GeSiTe<sub>3</sub> in #14 | a search for surface states (r2SCAN+rVV10) (remark: may differ on a face or cut of like energy) | calculated total extent of surface states into the band gap 0.00 eV | calculated band gap narrowing due to occupied surface states 0.00 eV | calculated extent of unoccupied surface states into the band gap 0.00 eV
thortveitite-type Sc<sub>2</sub>Ge<sub>2</sub>O<sub>7</sub> | a search for surface states (r2SCAN) | calculated total extent of surface states into the band gap 0.40 eV | calculated band gap narrowing due to occupied surface states 0.40 eV | calculated extent of unoccupied surface states into the band gap 0.00 eV
Cu<sub>2</sub>BeSiTe<sub>4</sub> in #82, face: (1 0 2) | a search for surface states (r2SCAN) | calculated total extent of surface states into the band gap 0.82 eV
Zn<sub>2</sub>SnSiN<sub>4</sub> in #7, face: (0 1 0) | a search for surface states (r2SCAN+rVV10) | calculated total extent of surface states into the band gap 1.34 eV | calculated band gap narrowing due to occupied surface states 0.60 eV | calculated extent of unoccupied surface states into the band gap 0.75 eV
ScGaN2 in Pna21, face: (0 1 0) | a search for surface states (r2SCAN) (remark: may differ on a face or cut of like energy) | calculated total extent of surface states into the band gap 0.67 eV | calculated band gap narrowing due to occupied surface states 0.16 eV | calculated extent of unoccupied surface states into the band gap 0.51 eV
Al<sub>4</sub>SiC<sub>4</sub> in #62 | a search for surface states (r2SCAN) (remark: may differ on a face or cut of like energy) | calculated total extent of surface states into the band gap 1.58 eV
marcasite-type RuP<sub>2</sub> | a search for surface states (r2SCAN) (remark: may differ on a face or cut of like energy) | calculated total extent of surface states into the band gap 0.62 eV
iridarsenite (IrAs<sub>2</sub>), face: (0 0 1) | a search for surface states (r2SCAN+rVV10) | calculated total extent of surface states into the band gap 0.92 eV
BaSr<sub>2</sub>MgSi<sub>2</sub>O<sub>8</sub> in #164, face: (1 1 0) | a search for surface states (r2SCAN) | calculated total extent of surface states into the band gap 1.72 eV | calculated band gap narrowing due to occupied surface states 0.54 eV | calculated extent of unoccupied surface states into the band gap 1.19 eV
Pb<sub>2</sub>Se<sub>5</sub> in #1 | a search for surface states (r2SCAN+rVV10) (remark: a learned potential puts a cut that couldn't be used 0.09 J/m² lower; a narrow gap among heavy atoms, without spin-orbit coupling) | calculated total extent of surface states into the band gap 0.27 eV
Ag3ZnF6 in P21/c, face: (0 1 0), atoms: as cut | a search for surface states (r2SCAN) | calculated total extent of surface states into the band gap 0.21 eV | calculated band gap narrowing due to occupied surface states 0.11 eV | calculated extent of unoccupied surface states into the band gap 0.10 eV
AgCdAlTe<sub>3</sub> in #20, face: (0 1 1) | a search for surface states (r2SCAN+rVV10) | calculated total extent of surface states into the band gap 0.00 eV | calculated band gap narrowing due to occupied surface states 0.00 eV | calculated extent of unoccupied surface states into the band gap 0.00 eV
PtSnTe in #198 | a search for surface states (r2SCAN) (remark: may differ on a face or cut of like energy; a narrow gap among heavy atoms, without spin-orbit coupling) | calculated total extent of surface states into the band gap 0.17 eV
defect chalcopyrite CdAl2Te4 in I-4, face: (1 0 2) | a search for surface states (r2SCAN+rVV10) | calculated total extent of surface states into the band gap 0.81 eV | calculated band gap narrowing due to occupied surface states 0.60 eV | calculated extent of unoccupied surface states into the band gap 0.21 eV
Cd<sub>2</sub>SeS in #33 | a search for surface states (r2SCAN+rVV10) (remark: may differ on a face or cut of like energy) | calculated total extent of surface states into the band gap 0.00 eV | calculated band gap narrowing due to occupied surface states 0.00 eV | calculated extent of unoccupied surface states into the band gap 0.00 eV
SrCu<sub>2</sub>GeSe<sub>4</sub> in #40, face: (1 0 0) | a search for surface states (r2SCAN) | calculated total extent of surface states into the band gap 0.00 eV | calculated band gap narrowing due to occupied surface states 0.00 eV | calculated extent of unoccupied surface states into the band gap 0.00 eV